| Compound | Method | Remark | Ta–H distance in the transition state, breaking bond [Å] | abs(ν_imag) at the TS, rigid slab [cm^-1] | Q_ads^TS (Bader, net) [e] | ZPE difference between transition state and initial state [eV] |
|---|---|---|---|---|---|---|
| reaction TaH2(NH2)Cp2* → TaH(NH2)Cp2* + H* on N-terminated ε-TaN(10-11) | rev-vdW-DF2 | an H atom lies under the surface at this top, so a lower path may exist | 3.23 | 685 | -1.14 | 0.01 |